DFT results

compound & symmetry & case & theory & remark & result \\
\hline
ZrPtSSe3 & Pm & neutral S-on-Pt antisite, 24-atom cell, from the pure elements & LAK & doubtful: it includes the strain energy of another functional's geometry & defect formation energy 3.09 eV \\
Y$_3$RhIn$_2$Al$_3$ & #157 & silicon substitutional on aluminum (Si$_{\mathrm{Al}}$), 1 in 9 & r²SCAN & - & density of states within about 0.4 eV of the Fermi level 0.339 states/eV per atom \\
Ti$_2$TaFe & #123 & (110) surface, 8.4 Å film & HSE06 & - & work function 4.36 eV \\
BaCuGe3 & - & (100) film, about 9 Å thick (on the ordered crystal's own axes), with Pt for the outermost Cu & optPBE-vdW & - & work function 3.89 eV \\
LiCu2Si & Fm-3m & Cd substituting for Cu, 1 in 16 & r²SCAN & doubtful & substitution energy 1.22 eV \\
Ru$_5$Pt & #189 & neutral ruthenium monovacancy (V$_{\mathrm{Ru}}$) (next to 2 Pt and 10 Ru), 36-atom cell & HSE06 & - & density of states within about 0.4 eV of the Fermi level 0.722 states/eV per atom \\
BaCu$_6$SeTe$_6$ & #3 & - & HSE06 & - & calculated widest gap near the Fermi level 0.243 eV; calculated gap between filled and empty levels 0.243 eV \\
Co$_3$CuAl$_4$ & #10 & (110) surface, 6.9 Å film & HSE06 & - & density of states within about 0.2 eV of the Fermi level 0.256 states/eV per atom \\
SnGe$_2$ & #141 & (001) surface, 13.5 Å film, hydrogen-capped & r²SCAN & - & distance between the film's outermost nuclei other than H 11.99 Å; shortest distance between two atoms other than H 2.512 Å \\
In$_3$PAs$_2$ & #164 & (10$\bar{1}$0) surface, 13.7 Å film & r²SCAN & - & density of states within about 0.2 eV of the Fermi level 0.457 states/eV per atom \\
Pd$_4$Ag$_5$ & #139 & (001) surface, 4.0 Å film & SOGGA & doubtful & density of states within about 0.2 eV of the Fermi level 0.666 states/eV per atom \\
Mn$_2$Zn$_5$ & #15 & (001) surface, 10.2 Å film & HISS & not the ground state & net moment 1.24 μB per atom \\
Mg$_2$Ni$_3$B & #166 & neutral boron on the nickel site (B$_{\mathrm{Ni}}$), 24-atom cell, from the pure elements & r²SCAN & - & defect formation energy 0.94 eV \\
V2Ru & P-3m1 & (10-10) surface, 10.9 Å film & HSE06 & - & work function 4.15 eV \\
rock-salt YS & - & (001) surface, 13.6 Å film & mBEEF & doubtful: it includes the strain energy of another functional's geometry & surface energy 0.47 J/m² \\
TiMoAlC & #186 & (11$\bar{2}$0) surface, 4.5 Å film & r²SCAN & - & density of states within about 0.2 eV of the Fermi level 0.483 states/eV per atom \\